{"formula": "ε-nickel nitride", "xc": "PBEsol", "300 K lattice-scattering resistivity in the basal plane [μΩ cm]": 40.25, "e-ph resistivity at 300 K (I ∥ c) [μΩ cm]": 15.43, "electron-phonon coupling constant λ": 0.247, "electronic mean free path ℓ at 300 K [nm]": 6.407, "experimental value": "Ni3N (hexagonal, P6322): resistivity = 75 μΩ cm"}